When the reaction NH3(g) → NH2* + H* (dissociative adsorption; NH2 goes to the Al atom and H to the N atom) at two bonded surface atoms (bare Al and bare N) on clean AlN (10-10) (1.23 nm² simulation cell) is calculated with rev-vdW-DF2//r2SCAN+rVV10 (remark: not checked against measurements), the adsorption energy before reaction (negative if bound) is -1.82 eV and the E_rxn (product vs. separated reactants) is -2.33 eV. We ran HSE06-D3(BJ)//r2SCAN+rVV10 on the reaction SiH4(g) → SiH3* + H* (dissociative adsorption) at the two atoms of the upper terrace's last dimer (bare Si and bare Si) on 2×1-reconstructed Si(001) with rebonded SB steps, otherwise H-terminated (4.73 nm² simulation cell) (remark: not checked against measurements) and found that its adsorption energy before reaction (negative if bound) is -0.34 eV and its E_rxn (product vs. separated reactants) is -2.34 eV. When the reaction O-H* + AlMe2(OiPr) → O-AlMe(OiPr)* + CH4 (first ligand exchange) on hydroxylated monoclinic HfO2(001), with 7.6 bridging OH per nm² (computational cell spanning 1.06 nm^2) is calculated with HSE06-D3(BJ)//r2SCAN+rVV10 (remark: not checked against measurements), the reactant adsorption energy (negative if bound) is -2.94 eV, the E_rxn (non-interacting reactants to non-interacting products) is -2.75 eV, the ΔE from infinitely separated reactants to infinitely separated products for the best of the sites tested is -4.36 eV, the E(adsorbed products before desorption) − E(separated reactants) is -2.98 eV and the desorption energy E_des of the gaseous product is 0.23 eV. We ran r2SCAN+rVV10 on the reaction GaCH3(g) + H* → GaH(CH3)* (insertion in a surface bond) at a surface Ga atom on H-covered GaN(0001) (H on three top atoms in four, 1.05 nm² cell) (remark: not checked against measurements) and found that its adsorption energy before reaction (negative if bound) is -2.50 eV. When the ligand transfer O* + SOCl2 → O-SOCl* + Cl*, which hands Cl to a top Zn atom (originally bonded to 3 O) on adsorbate-free wurtzite ZnO(10-10) (in-plane supercell area: 1.34 nm2) is calculated with r2SCAN+rVV10 (remark: not checked against measurements), the adsorption energy before reaction (negative if bound) is -1.06 eV, the product energy with respect to the separated reactants is -3.00 eV and the lowest reaction energy found among the sites, separated reactants to product is -3.11 eV. When the reaction TiCl4 → TiCl3* + Cl* (dissociative adsorption) on 0.25 ML O(hcp)/Ru(0001) in the (2×2) phase (1.01 nm² simulation cell) is calculated with rev-vdW-DF2//r2SCAN+rVV10 (remark: not checked against measurements), the adsorption energy before reaction (negative if bound) is -2.35 eV, the E_rxn (product vs. separated reactants) is -2.16 eV and the energy of the product at the best site found, relative to the separated reactants is -2.45 eV. We ran rev-vdW-DF2//r2SCAN+rVV10 on the reaction N2H4 → NHNH2* + H* (dissociative adsorption) on Ir(111) clean surface (1.02 nm² simulation cell) (remark: not checked against measurements) and found that its adsorption energy before reaction (negative if bound) is -1.59 eV, its E_rxn (product vs. separated reactants) is -1.45 eV and its energy of the product at the best site found, relative to the separated reactants is -1.82 eV. When the reaction C2H2(g) → C2H2* (addition to dangling bonds; one C atom bonds to each site) at the two atoms of one dimer (bare Si and bare Si) on otherwise H-covered 3C-SiC(001)-2×1 (1.52 nm² simulation cell) is calculated with RPBE//r2SCAN+rVV10 (remark: not checked against measurements; its electronic state is in doubt; one of the step's bonds has already formed), the adsorption energy before reaction (negative if bound) is -0.52 eV. We ran r2SCAN+rVV10 on the reaction PH3(g) → PH2* + H* (dissociative adsorption; PH2 goes to the Ge atom and H to the Sn atom) at the two atoms of one dimer (bare Ge and bare Sn) on clean Ge(001)-2×1 (2.56 nm² cell) (remark: not checked against measurements) and found that its adsorption energy before reaction (negative if bound) is -1.10 eV and its E_rxn (product vs. separated reactants) is -1.20 eV. We ran r2SCAN+rVV10 on the etch step (*N)2(*NH)Si(OH) + H2O(g) → (*N)2Si(OH)2···*NH2 (H2O adding across the Si-N back bond (to *NH)) on β-Si3N4(0001) with 6.0 OH and 6.0 NH per nm² (1.50 nm² cell) (remark: not checked against measurements; the surface is metastable, as it has a lower form) and found that its reactant adsorption energy (negative if bound) is -0.64 eV and its energy of reaction (infinitely separated reactants to product) is 0.89 eV. When the ligand transfer F* + TiCl4 → Cl* + TiFCl3, which hands Cl to the added Hf atom (originally bonded to 6 F) on HfF4(100) with a single HfF4 unit added (in-plane supercell area: 1.52 nm2) is calculated with r2SCAN+rVV10 (remark: not checked against measurements), the adsorption energy before reaction (negative if bound) is -1.15 eV, the energy of the separated products relative to the separated reactants is 0.05 eV, the energy of reaction from the isolated reactants to the adsorbed products, without desorption is -1.04 eV and the desorption energy (E_des) of the gas-phase product is 1.09 eV. When the etch step *AlCl + HCl(g) → *AlCl-Cl + H (on 1 O) (HCl splitting its H-Cl bond; once the site has reacted with 1 HCl) on bare α-Al2O3(0001) (1.37 nm² cell) is calculated with r2SCAN+rVV10 (remark: not checked against measurements), the adsorption energy before reaction (negative if bound) is -0.91 eV and the product energy with respect to the separated reactants is -0.37 eV. We ran r2SCAN+rVV10 on the reaction O-Zr(NEtMe)3* + H2O → O-Zr(NEtMe)2(OH)* + HNEtMe (co-reactant's ligand exchange; following O-H* + Zr(NEtMe)4 → O-Zr(NEtMe)3* + HNEtMe; the grafted Zr is bonded to one O and one OH of the surface) on amorphous InGaZnO4 with 6.9 OH per nm² (1.16 nm² cell) (remark: not checked against measurements; one patch of a glass that a learned potential made) and found that its adsorption energy before reaction (negative if bound) is -1.12 eV, its reaction energy with both reactants and products at infinite separation is -1.10 eV, its E_rxn at the most stable site found (separated products vs. separated reactants) is -1.59 eV, its energy of reaction from isolated reactants to adsorbed products, before any product desorbs is -1.80 eV and its E_des of the gaseous product is 0.70 eV. When the reaction Si3H8(g) → SiH(SiH3)2* + H* (dissociative adsorption; SiH(SiH3)2 goes to the Ge atom and H to the Si atom) at the two atoms of one dimer (bare Si and bare Ge) on 2×1 reconstruction of the clean Si(001) surface (2.36 nm² simulation cell) is calculated with rev-vdW-DF2//r2SCAN+rVV10 (remark: not checked against measurements), the adsorption energy before reaction (negative if bound) is -0.83 eV and the E_rxn (product vs. separated reactants) is -2.22 eV. When the etch step (*O)2Si(OH)2 + H2O(g) → (*O)Si(OH)3 + *OH (H2O breaking the Si-O back bond, with a neighbouring group of the surface as the proton's relay; once the site has reacted with 1 H2O) on amorphous SiO2 with a surface OH density of 4.1 nm⁻² (initial d(Si-O) = 1.62, 1.63, 1.63, 1.64 Å at the reacting Si, 1.64 Å bond broken, cell area 1.45 nm²) is calculated with RPBE//r2SCAN+rVV10 (remark: not checked against measurements; one patch of a glass that a learned potential made; one site of one small amorphous model; the surface is metastable, as it has a lower form), the reactant adsorption energy (negative if bound) is -0.36 eV, the energy of reaction (infinitely separated reactants to product) is -0.20 eV and the product energy relative to the separated reactants at the best site found is -0.52 eV. When the reaction Zn(CH3)2(g) → ZnCH3* + CH3* (dissociative adsorption; ZnCH3 goes to the Ga atom and CH3 to the As atom) at the two atoms of one dimer (bare Ga and bare As) on clean GaAs(001)-c(4×4)α surface (at the center dimer of a dimer block, 1.28 nm² supercell) is calculated with RPBE//r2SCAN+rVV10 (remark: not checked against measurements), the adsorption energy before reaction (negative if bound) is 0.38 eV and the E_rxn (product vs. separated reactants) is -0.05 eV. When the ligand transfer F* + SiCl4 → Cl* + SiFCl3, which hands Cl to a top Zn atom (originally bonded to 5 F) on ZnF2(110) surface (in-plane supercell area: 1.65 nm2) is calculated with r2SCAN+rVV10 (remark: not checked against measurements), the adsorption energy before reaction (negative if bound) is -0.83 eV, the energy of the separated products relative to the separated reactants is -0.80 eV, the energy of reaction from the isolated reactants to the adsorbed products, without desorption is -1.07 eV and the desorption energy (E_des) of the gas-phase product is 0.27 eV. When the etch step (*Ge)3Ge(OH) + HF(g) → (*Ge)2GeF(OH) + *GeH (HF breaking the Ge-Ge back bond) on H-Ge(111) surface with each top Ge atom singly terminated (lateral cell size: 1.25 nm²) is calculated with HSE06-D3(BJ)//r2SCAN+rVV10 (remark: not checked against measurements; a structure isn't fully relaxed), the reactant adsorption energy (negative if bound) is -0.53 eV and the energy of reaction (infinitely separated reactants to product) is 0.48 eV. When the ligand transfer F* + SiCl2(CH3)2 → Cl* + SiFCl(CH3)2, which hands Cl to the added Al atom (originally bonded to 5 F) on α-AlF3(01-12) with one added AlF3 unit (1.92 nm² cell) is calculated with RPBE//r2SCAN+rVV10 (remark: not checked against measurements), the adsorption energy before reaction (negative if bound) is 0.25 eV, the energy of the separated products relative to the separated reactants is -0.11 eV, the energy of reaction from the isolated reactants to the adsorbed products, without desorption is -0.39 eV and the desorption energy (E_des) of the gas-phase product is 0.28 eV. When the reaction OH* + MeSO3H → O3SMe* + H2O (surface group's replacement) on hydroxylated rutile SnO2(110) with 4.7 terminal OH and 4.7 bridging OH per nm² (1.29 nm² simulation cell) is calculated with HSE06-D3(BJ)//r2SCAN+rVV10 (remark: not checked against measurements; sensitive to the slab's thickness), the adsorption energy before reaction (negative if bound) is -0.95 eV, the reaction energy with both reactants and products at infinite separation is -0.78 eV, the E_rxn at the most stable site found (separated products vs. separated reactants) is -0.91 eV, the energy of reaction from isolated reactants to adsorbed products, before any product desorbs is -1.42 eV and the E_des of the gaseous product is 0.64 eV. When the reaction InCH3(g) + H* → InH(CH3)* (insertion in a surface bond) at a surface P atom on H-terminated In0.5Ga0.5P(001)-(2×2) (1 H/dimer, cell area 1.28 nm²) is calculated with HSE06-D3(BJ)//r2SCAN+rVV10 (remark: not checked against measurements; one random arrangement of the alloy), the adsorption energy before reaction (negative if bound) is -1.01 eV and the E_rxn (product vs. separated reactants) is -1.36 eV. When the ligand transfer F* + SiCl4 → Cl* + SiFCl3, which hands Cl to a top Y atom (originally bonded to 8 F) on YF3(010) surface (in-plane supercell area: 1.66 nm2) is calculated with RPBE//r2SCAN+rVV10 (remark: not checked against measurements), the adsorption energy before reaction (negative if bound) is 0.39 eV, the energy of the separated products relative to the separated reactants is -0.16 eV, the energy of reaction from the isolated reactants to the adsorbed products, without desorption is 0.33 eV and the desorption energy (E_des) of the gas-phase product is -0.48 eV. When the reaction O-Hf(NMe2)3* + H2O → O-Hf(NMe2)2(OH)* + HNMe2 (co-reactant's ligand exchange; following O-H* + Hf(NMe2)4 → O-Hf(NMe2)3* + HNMe2; the grafted Hf is bonded to one O and two OH of the surface) on hydroxylated hexagonal La2O3(0001) with a surface OH concentration of 10.0 × 10¹⁴ cm⁻² (1.20 nm² simulation cell) is calculated with RPBE//r2SCAN+rVV10 (remark: not checked against measurements), the adsorption energy before reaction (negative if bound) is -0.33 eV, the reaction energy with both reactants and products at infinite separation is -1.12 eV, the energy of reaction from isolated reactants to adsorbed products, before any product desorbs is 0.00 eV and the E_des of the gaseous product is -1.12 eV. We ran HSE06-D3(BJ)//r2SCAN+rVV10 on the reaction AsH3(g) → AsH2* + H* (dissociative adsorption; AsH2 goes to the In atom and H to the P atom) at two top atoms that surface each other across a trough (bare In and bare P) on bare InP(110) (computational cell spanning 1.47 nm^2) (remark: not checked against measurements) and found that its reactant adsorption energy (negative if bound) is -0.80 eV and its energy change on forming the product from the separated reactants is -0.90 eV.